Computed values

- BiSbSe<sub>3</sub>, As on the Bi site (AsBi) in a sheet, site fraction 1/7: PBEsol E<sub>vac</sub> − E<sub>CBM</sub> 5.0 eV
- Mg2SiGeO6 [Cm], neutral Mg vacancy (6-fold site), 30-atom cell, from the pure elements: PBE E<sub>f</sub> 8.0 eV
- KBiPb [Imma]: LAK (remark: doubtful: the k-mesh, or the interpolation on it, may be too coarse) density of states within about 0.4 eV of the Fermi energy 0.362 states/eV per atom
- SnMgO<sub>2</sub> [No. 11]: MACE-MPA-0 (machine-learned potential) volume 17 Å³/atom
- TaSi<sub>2</sub> (tantalum disilicide) [No. 151], Hf on the Ta site (HfTa), site fraction 1/9: MACE-MPA-0 (machine-learned potential) ΔE<sub>sub</sub> 0.3 eV
- (0 0 1)-oriented bct indium surface, 11.2 Å thin film: r²SCAN+D3(BJ) (remark: doubtful: it includes the strain energy of another functional's geometry) specific surface energy 0.6 J/m²; vs expt.: In (I4/mmm): mean surface energy 0.63 J/m² (generally measured just below the melting point)
- ordered In<sub>0.5</sub>Al<sub>0.5</sub>As [No. 156]: LDA (remark: doubtful: it includes the strain energy of another functional's geometry) formation energy from the elements -0.3 eV atom⁻¹
- L12 AuAg<sub>3</sub> [No. 221]: PBEsol v<sub>L</sub> (polycrystal) 3.735 km s⁻¹, transverse wave speed c<sub>T</sub> in a polycrystalline solid 1.659 km s⁻¹, Debye temperature from elastic wave velocities 218.2 K
- (10-10)-oriented NiPd surface [No. 166], 3.8 Å thin film: PET-OMat-S (machine-learned potential) specific surface energy 1.7 J/m²
- MoTiS<sub>3</sub>Se [No. 156], neutral Se-on-S antisite (SeS) (site 2 of 3), supercell of 24 atoms: GFN1-xTB (tight binding) (remark: doubtful: it relaxed to a cell whose proportions differ from the given one's by over 8%) density of states within about 0.4 eV of the Fermi energy 0.605 states/eV per atom
- SbFeO<sub>3</sub> [No. 161]: PBEsol max. atomic spin moment m<sub>s</sub> 3.625 Bohr magnetons
- Ta<sub>2</sub>N<sub>2</sub>SeS [No. 99]: PET-OMat-S (machine-learned potential) Voigt–Reuss–Hill shear modulus 74.80 GPa, polycrystalline Young's modulus (Hill) 197.7 GPa, enthalpy of mixing ΔH<sub>mix</sub> from the P4/nmm end members TaNS and TaNSe 9.419 meV atom⁻¹, polycrystalline Poisson's ratio ν (Hill average) 0.322, v<sub>L</sub> (polycrystal) 5.270 km s⁻¹, transverse wave speed c<sub>T</sub> in a polycrystalline solid 2.704 km s⁻¹
- (0001)-oriented hexagonal close-packed lutetium surface, 21.9 Å thin film: WC (remark: doubtful: it includes the strain energy of another functional's geometry) specific surface energy 1.3 J/m²
- ordered Sn<sub>0.375</sub>Ge<sub>0.625</sub> [No. 156], neutral Sn vacancy (VSn) (site 1 of 3), supercell of 32 atoms: PBE average outward displacement of the defect's nearest neighbors -0.338 Å, largest host-atom relaxation distance 0.515 Å
- (11-20)-oriented GaAl<sub>2</sub>P<sub>2</sub>As surface [No. 156], 3.9 Å thin film: r2SCAN E<sub>vac</sub> − E<sub>CBM</sub> 3.7 eV
- Sb4SeTe5 [C2/m], sheet, 2 layers: LDA ionization energy 4.9 eV